Relaxed structures from a DFT study of these cases:
- interstitial B in VSi2 (P6222)
- off-center B on V's site in VSi2 (P6222)
- B on Si's site in VSi2 (P6222)
- interstitial B next to a vacancy of V in VSi2 (P6222)

They can include metastable forms and reference structures, such as a clean host or a free molecule. Learned potentials proposed many of the starting structures, and made any amorphous part.

A periodic cell (BSi162V80), relaxed in r2SCAN:
243
Lattice="13.5865 0 0 -6.7932 11.7662 0 0 0 18.989" pbc="T T T"
Si 1.101 0.636 1.036
Si 5.633 0.64 1.058
Si 10.177 0.596 1.054
V 7.899 1.949 1.065
V 3.406 1.961 1.059
Si 1.143 3.251 1.065
Si 5.688 3.283 1.056
Si 3.357 4.549 1.056
Si 7.908 4.559 1.053
V -3.352 5.862 1.052
V 1.151 5.893 1.057
V 5.661 5.881 1.058
Si -1.098 7.232 1.06
Si 3.425 7.203 1.059
Si 7.96 7.204 1.054
Si -3.421 8.489 1.068
Si 1.115 8.485 1.059
Si 5.638 8.491 1.063
V -5.662 9.811 1.058
V -1.13 9.806 1.057
V 3.394 9.798 1.054
Si -3.38 11.134 1.053
Si 1.164 11.129 1.06
Si 5.694 11.129 1.096
Si 10.08 3.076 1.219
Si -1.011 4.707 1.235
Si -0.035 1.338 3.117
V 2.256 0.009 3.16
Si 4.532 1.28 3.168
Si 9.059 1.257 3.18
Si 11.398 2.536 3.177
Si 2.264 2.643 3.167
Si 6.791 2.643 3.172
V 0.027 3.907 3.221
V 4.536 3.923 3.164
V 9.057 3.92 3.197
Si -2.28 5.207 3.209
Si 2.27 5.193 3.17
Si 6.796 5.195 3.166
Si 0.009 6.574 3.184
Si 4.532 6.562 3.167
Si 9.061 6.566 3.165
V -2.266 7.849 3.172
V 2.265 7.842 3.171
V 6.8 7.832 3.166
Si -4.529 9.12 3.172
Si -0.001 9.126 3.169
Si 4.532 9.119 3.17
Si -2.267 10.492 3.166
Si 2.265 10.477 3.171
Si 6.795 10.482 3.181
V 4.523 11.748 3.195
V -0.003 11.76 3.17
Si 3.419 0.639 5.276
Si 7.945 0.634 5.284
Si 12.497 0.638 5.278
V 1.136 1.956 5.281
V 5.66 1.958 5.28
V 10.188 1.959 5.284
Si -1.162 3.28 5.295
Si 3.377 3.28 5.276
Si 7.897 3.274 5.288
Si 10.219 4.545 5.297
Si 1.169 4.558 5.291
Si 5.688 4.559 5.278
V -1.129 5.879 5.284
V 3.402 5.883 5.279
V 7.931 5.877 5.275
Si -3.422 7.203 5.28
Si 1.113 7.205 5.287
Si 5.637 7.204 5.276
Si -1.104 8.481 5.279
Si 3.424 8.48 5.281
Si 7.952 8.481 5.277
V -3.398 9.805 5.275
V 1.131 9.801 5.281
V 5.662 9.804 5.283
Si -5.686 11.133 5.279
Si -1.16 11.125 5.279
Si 3.37 11.126 5.287
Si 1.108 0.637 7.389
Si 5.635 0.636 7.388
Si 10.164 0.637 7.389
V -1.131 1.958 7.399
V 3.398 1.959 7.389
V 7.924 1.958 7.393
Si 1.16 3.278 7.389
Si 5.688 3.282 7.387
Si 10.216 3.278 7.395
Si -1.156 4.559 7.392
Si 3.372 4.558 7.387
Si 7.901 4.559 7.388
V -3.396 5.882 7.387
V 1.133 5.881 7.39
V 5.662 5.882 7.386
Si -1.108 7.205 7.389
Si 3.423 7.203 7.389
Si 7.952 7.203 7.385
Si -3.422 8.483 7.386
Si 1.107 8.482 7.39
Si 5.637 8.48 7.388
V -5.66 9.802 7.385
V -1.132 9.803 7.387
V 3.397 9.803 7.389
Si -3.371 11.127 7.386
Si 1.158 11.125 7.389
Si 5.687 11.128 7.386
V 6.794 -0.001 9.497
Si 0.003 1.274 9.497
Si 4.53 1.277 9.496
Si 9.057 1.274 9.497
Si 2.267 2.644 9.496
Si 6.792 2.644 9.496
Si 11.321 2.643 9.496
V 0.002 3.921 9.495
V 4.53 3.921 9.496
V 9.057 3.921 9.496
Si -2.264 5.2 9.494
Si 2.267 5.199 9.495
Si 6.793 5.198 9.494
Si 0.001 6.568 9.496
Si 4.53 6.565 9.496
Si 9.058 6.567 9.493
V -2.264 7.845 9.495
V 2.265 7.843 9.496
V 6.794 7.842 9.495
Si -4.528 9.121 9.493
Si 0.001 9.122 9.497
Si 4.53 9.119 9.496
Si -2.264 10.489 9.495
Si 2.265 10.487 9.497
Si 6.794 10.486 9.494
V -4.527 11.765 9.496
V 4.53 11.764 9.495
Si 3.424 0.638 11.604
Si 7.951 0.638 11.606
Si 12.48 0.636 11.602
V 1.133 1.96 11.603
V 5.661 1.96 11.604
V 10.19 1.96 11.602
Si -1.157 3.28 11.595
Si 3.372 3.284 11.605
Si 7.9 3.282 11.602
Si 1.159 4.562 11.603
Si 5.686 4.561 11.603
Si 10.214 4.564 11.597
V -1.132 5.885 11.6
V 3.396 5.884 11.605
V 7.924 5.885 11.599
Si -3.422 7.208 11.602
Si 1.106 7.207 11.605
Si 5.634 7.207 11.603
Si -1.107 8.484 11.604
Si 3.422 8.483 11.605
Si 7.951 8.486 11.6
V -3.396 9.806 11.603
V 1.132 9.805 11.606
V 5.661 9.805 11.603
Si -5.686 11.127 11.602
Si -1.158 11.128 11.605
Si 3.37 11.126 11.605
Si 1.109 0.639 13.709
Si 5.637 0.638 13.714
Si 10.165 0.636 13.712
V -1.129 1.962 13.702
V 3.399 1.96 13.712
V 7.928 1.964 13.715
Si 1.164 3.282 13.707
Si 5.683 3.284 13.711
Si 10.22 3.286 13.693
Si -1.151 4.555 13.688
Si 3.37 4.563 13.714
Si 7.887 4.568 13.697
V 1.131 5.883 13.713
V 5.656 5.885 13.711
V 10.185 5.885 13.707
Si -1.104 7.207 13.71
Si 3.42 7.207 13.715
Si 7.94 7.21 13.702
Si -3.425 8.485 13.71
Si 1.106 8.483 13.715
Si 5.63 8.486 13.713
V -5.662 9.806 13.711
V -1.132 9.805 13.715
V 3.396 9.807 13.714
Si -3.368 11.126 13.711
Si 1.16 11.128 13.716
Si 5.687 11.128 13.71
V 2.265 -0.001 15.817
V 6.797 0.005 15.827
Si 0 1.257 15.814
Si 4.531 1.279 15.822
Si 9.066 1.277 15.826
Si 2.269 2.646 15.813
Si 6.788 2.644 15.819
Si 11.318 2.642 15.795
V 0.004 3.932 15.799
V 4.529 3.923 15.825
V 9.04 3.91 15.772
Si -2.236 5.211 15.774
Si 2.263 5.202 15.825
Si 6.786 5.198 15.816
Si -0.002 6.569 15.829
Si 4.528 6.568 15.824
Si 9.044 6.59 15.8
V -2.263 7.849 15.816
V 2.261 7.842 15.826
V 6.791 7.852 15.82
Si -4.53 9.134 15.822
Si 0.001 9.124 15.823
Si 4.528 9.126 15.827
Si -2.263 10.493 15.825
Si 2.264 10.487 15.825
Si 6.788 10.49 15.822
V 4.531 11.762 15.819
Si 10.031 4.78 17.734
Si -0.981 3.051 17.841
Si 3.428 0.637 17.932
Si 7.962 0.639 17.94
V 1.163 1.95 17.916
V 5.664 1.962 17.933
V 10.23 1.98 17.932
Si 3.373 3.284 17.935
Si 7.899 3.28 17.928
Si 1.157 4.548 17.94
Si 5.684 4.562 17.933
V -1.173 5.869 17.937
V 3.399 5.884 17.935
V 7.896 5.904 17.926
Si 1.101 7.201 17.938
Si 5.63 7.211 17.935
Si -3.434 7.262 17.932
Si -1.104 8.484 17.928
Si 3.416 8.481 17.935
Si 7.938 8.493 17.933
V -3.393 9.804 17.935
V 1.131 9.804 17.938
V 5.655 9.819 17.946
Si -5.678 11.127 17.928
Si -1.153 11.128 17.936
Si 3.374 11.131 17.928
Si 12.451 0.654 17.983
B 11.282 3.969 18.961
